First-principles data

We ran DFT-HSE06 on a neutral Li(i) center in Pb6SSe4Te (space group P1, no. 1) (36 atoms per supercell, pure elements as reference) (remark: doubtful: it includes the strain energy of another functional's geometry) and found that its E_form is -0.41 eV.

We ran optB88-vdW on a neutral V(S) center (site 4 of 4) in Pt4S4Se3Te (space group P3m1, no. 156) (36 atoms per supercell, pure elements as reference) (remark: doubtful: it includes the strain energy of another functional's geometry) and found that its E_form is 2.11 eV.

When a neutral Pt vacancy in RuPt4 (space group I4/m) (30-atom cell, Pt-rich) is calculated with r2SCAN+SOC (remark: doubtful: it includes the strain energy of another functional's geometry), the E_form is 1.03 eV.

When a neutral V(Si) center (site 3 of 7) in Ge5Si7 (space group Pm, no. 6) (silicon-rich, 24 atoms/cell) is calculated with DFT-PBEsol, the E_form is 2.45 eV.

We ran GAM on a neutral Nb(Ga) center in Nb2Co2GaBi (space group I-42d, no. 122) (24 atoms per supercell, pure elements as reference) (remark: doubtful: it includes the strain energy of another functional's geometry) and found that its E_form is 3.66 eV.

We ran optB88-vdW on a neutral Sb(Ge) center in Hf2GeSb (space group P6_3/mmc, no. 194) (32 atoms per supercell, pure elements as reference) (remark: doubtful: it includes the strain energy of another functional's geometry) and found that its E_form is 0.81 eV.

We ran MS0 on a neutral La vacancy in Ba2LaNbO6 (space group I4/m) (40-atom cell, from the pure elements) (remark: doubtful: it includes the strain energy of another functional's geometry) and found that its E_form is 11.34 eV.

When a neutral Mg(Pt) center (next to 4 Mg and 8 Pt) in MgPt3 (space group Cmmm, no. 65) (platinum-rich, 32 atoms/cell) is calculated with optB88-vdW (remark: doubtful: it includes the strain energy of another functional's geometry), the E_form is 1.69 eV.